Simulation summary

[HSE06@PBE] Al5As3InP3 [#8], (010)-oriented surface, 12.0 Å slab: computed minimum direct energy gap = 2.255 eV
[DFT (PBEsol)] AlAsIn2P2 [#8]: computed minimum direct energy gap = 0.874 eV
[DFT (PBE)] monoclinic cobalt diarsenide, (010)-oriented surface, 11.6 Å slab (remark: doubtful: the gap is so narrow that the bands may be crossed or inverted): computed minimum direct energy gap = 0.277 eV; vs expt.: bulk CoAs2 (P21/c): band gap 0.35 eV (thermal gap, approximate)
[HSE06@PBE] niobium(V) oxide [#59], (010)-oriented surface, 6.4 Å slab: computed minimum direct energy gap = 4.821 eV; vs expt.: bulk Nb2O5 (orthorhombic, Pbam): band gap 3.5 eV